Simulation summary

r2SCAN run on Zr₃Hf₂N₄ (#164), under biaxial strain of +1.5% in the (0001) plane finished: mean in-plane stress (negative in compression) = 6.362 GPa
SevenNet-0 (machine-learned potential) run on Ir7Ni (Fm-3m) finished: modulus of rigidity (Hill average) = 75.56 GPa, isotropic Young's modulus in the Voigt–Reuss–Hill (VRH) scheme = 210.7 GPa, elastic tensor component C11 = 395.0 GPa, elastic tensor component C12 = 301.5 GPa, elastic tensor component C44 = 104.2 GPa, Poisson's ratio (Hill) = 0.394
TASK run on Re2S2SeTe, sheet (remark: doubtful) finished: work function Φ = 4.63 eV
SevenNet-0 (machine-learned potential) run on Ta2W5 (C2/m) finished: average volume per atom = 16.7 Å3/atom